DFT results

r2SCAN+rVV10 run on amorphous GeSe, reaction Ge-Ge + H2 → Ge-H + H-Ge of one molecule with one Ge-Ge bond, at one 2.72 Å bond picked as typical, with the attacked Ge bonded to 2 Se and 1 Ge, and the leaving Ge to 2 Se and 2 Ge at angles of 114°, 115° and 127° to the bond, in the product (remark: a learned potential made the glass) finished: Ge–Ge distance between the attacked center and the leaving atom = 3.53 Å, distance between the attacked Ge and the attacking H of the molecule = 1.68 Å, interatomic distance between the reacting molecule's attacking H and the migrating H = 2.38 Å, d(Ge_leaving–H_transferred) = 1.57 Å